r2SCAN meta-GGA run on Pt2Ga2Al (P-3m1, trigonal), point defect Si(i) finished: change in total cell magnetisation on addition of one silicon atom = 0.00 μ_B
r2SCAN meta-GGA run on MnP-type NiSi (Pnma), interstitial Si finished: change in total cell magnetisation on addition of one silicon atom = 0.00 μ_B